Simulation summary

At the HSEsol level, the (11-20) surface of Ge4S2SeTe in R3m (9.8 Å film) shows an electron affinity of 3.99 eV.